{"compound": "Sr10Cu5W2Mo3O30", "space_group": "P-1", "method": "HSE06 hybrid DFT", "magnitude of the largest Cu magnetic moment within atomic spheres [μB]": 0.77}
{"compound": "Pd4AgAu4", "space_group": "I4/mmm", "method": "r2SCAN meta-GGA", "optical dielectric constant (real part, 633 nm)": -7.9, "imaginary permittivity ε″ at 633 nm": 17}